The reaction O-[C8H11O2Si]* + MoO2Cl2 → O-MoOCl2(O[C8H11O2Si])* at a full inhibitor layer of trimethoxy(phenyl)silane (bound by SiPh(OMe)3 + H* → SiC8H11O2* + CH4O; 2.1 per nm²), less one molecule per cell, on amorphous SiO2 with 4.1×10¹⁴ OH/cm² (1.45 nm² periodic slab model) was studied in r2SCAN+rVV10 (remark: one patch of a glass that a learned potential made; the reference layer relaxed to a lower form; the slab has a lower form), where its transition-state Si-O distance of the reacting pairs, shorter of the two equals 1.84 angstrom, its longer reacting Si-O distance at the transition state equals 1.99 angstrom and its reacting Mo-O distance at the transition state equals 2.14 angstrom.